Calculated properties

Task: estimate the r²SCAN with HSE06 band edges result for interstitial Pt in β-Si3N4 (P63/m) (remark: further charges may be stable).
Answer: unpaired electrons (charge +2) 0.00, unpaired electrons (charge +1) 1, unpaired electrons (charge 0) 0.00 and unpaired electrons (charge -2) 0.00